| Compound | Symmetry | System | Theory | Remark | Result | lab value |
|---|---|---|---|---|---|---|
| Ag9InSb2 | P-6m2 | - | optB88-vdW | - | mean atomic volume 20.3 A^3/atom | - |
| rhombohedral ordered AlP$_{0.5}$Sb$_{0.5}$ | #160 | - | SevenNet-l3i5+D3(BJ) (machine-learned potential) | without LO-TO splitting | highest optical phonon frequency at Γ 395 cm⁻¹ | - |
| monoclinic Na$_{3}$AlP$_{2}$ | #15 | (001) biaxial strain, ε = -4.5% | DFT (r2SCAN) | - | lattice parameter a 8.933 Å; unit-cell parameter b 12.58 Å; length of lattice vector c 6.192 Å; D$_{calc}$ 2.091 g/cm^3; mean NN distance 2.578 Å; shortest bond length from Al to its first coordination sphere 2.394 Å | unstrained Na3AlP2 (orthorhombic, Ibam): density = 1.94 g/cm³ (calculated from X-ray cell) |
| trigonal HfSnS$_{3}$Se | #156 | +2.4% strain along the [1$\bar{1}$00] axis, no transverse cell relaxation | rev-vdW-DF2 | - | hole conductivity effective mass (directional harmonic mean) 0.322 m0; ΔE vs. the undeformed cell 5.023 meV/atom; tension-positive uniaxial stress 2.825 GPa | - |
| tetragonal TaWCo$_{6}$ | #123 | (001) biaxial strain, ε = -0.8% | DFT (PBEsol) | - | electronic density of states near the Fermi level (within about 0.2 eV) 0.939 states/eV per atom; ΔE vs. the undeformed cell 2.234 meV/atom; ⟨σ$_{∥}$⟩ (tension positive) -3.896 GPa | - |
| 1T-PtS2 | P-3m1 | on the lattice of PtSe2 | optB88-vdW | - | arithmetic mean of the Voigt and Reuss shear moduli 22.00 GPa; VRH Young's modulus 47.97 GPa; C11 136.3 GPa; C12 16.77 GPa; C13 1.69 GPa | - |
| trigonal Zr$_{5}$Mn$_{5}$Si$_{6}$ | #157 | - | DFT (PBEsol) | doubtful: it includes the strain energy of another functional's geometry | enthalpy of formation -0.52 eV per atom | - |
| tetragonal ordered Ta$_{0.5}$Nb$_{0.5}$P | #123 | - | DFT (PBEsol) | - | enthalpy of formation -0.59 eV per atom | - |
| YAl2Si2 | P-3m1 | at 4 GPa | DFT (PBE) | - | theoretical VBM–CBM gap 0.00 eV | YAl2Si2 (CaAl2Si2 type, P-3m1) at ambient pressure: band gap = 0 eV (a metal, no gap) |
| trigonal Zr$_{2}$Mo$_{3}$C$_{3}$Sn$_{2}$ | #156 | same cell size and shape as Ge$_{2}$Mo$_{3}$C$_{3}$Sn$_{2}$ | vdW-DF-cx | - | electronic density of states near the Fermi level (within about 0.2 eV) 0.651 states/eV per atom | - |
| cubic ordered Cd$_{0.75}$Zn$_{0.25}$S | #215 | (001) biaxial strain, ε = -0.5% | PET-OMat-S (machine-learned potential) | - | mean atomic volume 24.5 A^3/atom | - |
| GeSi2 | Imma | at 3 GPa | Tersoff (force field) | without LO-TO splitting | highest optical phonon frequency at Γ 554 cm⁻¹ | - |
| trirutile-type nickel tantalate | - | in the ferromagnetic phase | DFT (LDA) | - | total magnetic moment per atom 0.22 Bohr magnetons per atom | - |
| fluorite-type cobalt disilicide | - | (001) biaxial strain, ε = -1.6% | GFN1-xTB (tight binding) | - | lowest zone-center optical phonon frequency (negative if imaginary) 285.4 cm⁻¹ | - |
| orthorhombic CoAgSn$_{8}$ | #21 | - | vdW-DF-cx | - | enthalpy of formation -0.02 eV per atom | - |
| monoclinic Sn$_{2}$Ge$_{2}$SeTe$_{3}$ | #8 | uniaxially strained by -2% along [001] | revPBE | doubtful | electron effective mass m* 0.27 m0 | - |